We ran r2SCAN+rVV10 on C24H32CoN10O10 [P-1, no. 2] and found that its VB1–VB2 splitting in the spin channel of the VBM is 0.06 eV and its separation of the valence-band edges of the two spin channels is 0.29 eV.
We ran r2SCAN on F6GePd [R-3, no. 148] and found that its VB1–VB2 splitting in the spin channel of the VBM is 0.00 eV.
When MnSi(BO3)2 [R-3] is calculated with r2SCAN+U, the VB1–VB2 splitting in the spin channel of the VBM is 0.00 eV.
When Bi3Cl4GdO4 [Pmm2, no. 25] is calculated with r2SCAN+rVV10, the VB1–VB2 splitting in the spin channel of the VBM is 0.00 eV.